Computed values

compound, space group, system, method, remark, result
Sc2S2Se, R-3m, -, DFT (LDA), -, calculated band gap 1.63 eV
cubic Laves phase YbPt2, -, -, DFT (r2SCAN), doubtful: two programs disagree under PBEsol, energy of formation -1.26 eV per atom
Sr2LaTaO6, R-3, -, DD-r2SCANH, -, calculated band gap 6.05 eV
ZnMn2CrO6, R3, (0001)-plane biaxial strain: -0.75%, CHGNet 0.3.0 (machine-learned potential), -, volume 10.4 Å³ per atom